rev-vdW-DF2 gives Sn₃S₄Se₂ [C2/m] a reciprocal of the direction-averaged inverse hole effective mass of 1.549 mₑ.
PBEsol gives Al3PAs2 [C2] a reciprocal of the direction-averaged inverse hole effective mass of 0.269 mₑ, a VRH shear modulus G of 41.55 GPa, a Young's modulus E in the Hill approximation of 105.6 GPa, a Voigt-Reuss-Hill Poisson ratio ν_VRH of 0.271 and a hardness (Vickers, empirical estimate) of 6.273 GPa.
PBEsol predicts that AuAgCs₂Cl₂Br₄ [I4/mmm] has a reciprocal of the direction-averaged inverse hole effective mass of 0.257 mₑ, a VRH shear modulus G of 6.96 GPa, a Young's modulus E in the Hill approximation of 18.42 GPa, an elastic stiffness constant C11 of 31.67 GPa and an elastic stiffness constant C12 of 22.97 GPa.
r2SCAN gives CuScSrTe₃ [Cmcm] a reciprocal of the direction-averaged inverse hole effective mass of 0.308 mₑ.
TPSS predicts that Al₄InN₄As [I4̄] has a reciprocal of the direction-averaged inverse hole effective mass of 1.903 mₑ.
r2SCAN predicts that SnCd₆O₈ [Fm3̄m] has a reciprocal of the direction-averaged inverse hole effective mass of 0.826 mₑ.
HSE06 predicts that ordered K₁.₅Rb₀.₅Al₂As₂O [P1] (remark: doubtful) has a reciprocal of the direction-averaged inverse hole effective mass of 0.450 mₑ.
vdW-DF-cx gives GaSO3H [P-1] a reciprocal of the direction-averaged inverse hole effective mass of 3.256 mₑ and a highest zone-center phonon frequency of the computed cell of 2079 1/cm.
SG4 predicts that Mg2HgZnTe4 [P3m1] has a reciprocal of the direction-averaged inverse hole effective mass of 0.188 mₑ.
r2SCAN predicts that ordered ZnSi₀.₅Ge₀.₅P₂ [I4̄] has a reciprocal of the direction-averaged inverse hole effective mass of 0.293 mₑ, a VRH shear modulus G of 57.45 GPa, a Young's modulus E in the Hill approximation of 141.8 GPa, a mixing enthalpy with respect to I4̄2d ZnSiP₂ and I4̄2d ZnGeP₂ of 0.214 meV/atom, a Voigt-Reuss-Hill Poisson ratio ν_VRH of 0.234 and a longitudinal acoustic velocity (polycrystalline average) of 6.596 km/s.
PBEsol predicts that Ba3CaO4 [Pm-3m] has a reciprocal of the direction-averaged inverse hole effective mass of 0.868 mₑ, a VRH shear modulus G of 42.31 GPa, a Young's modulus E in the Hill approximation of 108.5 GPa, an elastic stiffness constant C11 of 147.2 GPa, an elastic stiffness constant C12 of 51.12 GPa and an elastic stiffness constant C44 of 38.89 GPa.
SCAN+rVV10 gives TaCsSBr₄ [C2] a reciprocal of the direction-averaged inverse hole effective mass of 1.512 mₑ.
r2SCAN+rVV10+SOC predicts that K₂RbI₃ [Immm] has a reciprocal of the direction-averaged inverse hole effective mass of 1.043 mₑ.
rev-vdW-DF2 gives a 2D sheet of GaAuTe₂ [Ibam] (2 monolayers) a reciprocal of the direction-averaged inverse hole effective mass of 0.171 mₑ.
r2SCAN predicts that Ag4Ge2S4TeSe [Cm] (remark: doubtful) has a reciprocal of the direction-averaged inverse hole effective mass of 0.269 mₑ.
LDA gives ordered ScGa₀.₅Al₀.₅As₂ [Amm2] a reciprocal of the direction-averaged inverse hole effective mass of 0.796 mₑ and a highest zone-center phonon frequency of the computed cell of 333.6 1/cm.